Q: What does rev-vdW-DF2 give for the reaction Ir(CH2CHCHCH2)(Cp)* → Ir(CH2CHCCH2)(Cp)* + H* on Ir(211) precovered with 7.7 NH per nm² (slab area 1.82 × 10⁻¹⁴ cm² per cell) (remark: this method missed its lab check on clean surfaces' barriers; the barrier may be too high, as the path starts above the reactants' lowest state; any barrier to entering the layer is left out)?
A: The E$_{TS}$ − E(gas-phase reactant) is -0.92 eV.

Q: What does RPBE//rev-vdW-DF2 give for the reaction (CH3)3CNH2* → CH3C(CH2)(CH3)NH2* + H* on Mo(110) precovered with 8.0 Cl per nm² (1.12 nm² cell) (remark: the barrier may be too high, as the path starts above the reactants' lowest state)?
A: The E$_{TS}$ − E(gas-phase reactant) is 2.96 eV and the ΔE$_{TS}$ relative to the clean surface (gas-phase reference for both) is 2.46 eV.

Q: What does r²SCAN+rVV10//rev-vdW-DF2 give for the dissociation of adsorbed N$_2$O into adsorbed NO and N on C$_2$H$_5$-precovered Ru(0001) (4.9 C$_2$H$_5$ per nm²) (slab area 1.02 × 10⁻¹⁴ cm² per cell) (remark: the same calculation in rev-vdW-DF2 missed its lab check on clean surfaces' barriers; the layer has a lower arrangement that the search missed; the layer rearranges into a higher form than its reference, and a lower one may exist; the search may have missed a lower arrangement of the layer; any barrier to entering the layer is left out)?
A: The E$_{TS}$ − E(gas-phase reactant) is -1.33 eV.

Q: What does rev-vdW-DF2 give for the dissociation of adsorbed CH$_3$CH$_2$I into adsorbed C$_2$H$_5$ and I on CO-precovered Rh(111) (9.9 CO per nm²) (slab area 1.01 × 10⁻¹⁴ cm² per cell) (remark: this method missed its lab check on clean surfaces' barriers; any barrier to entering the layer is left out)?
A: The E$_{TS}$ − E(gas-phase reactant) is 0.00 eV.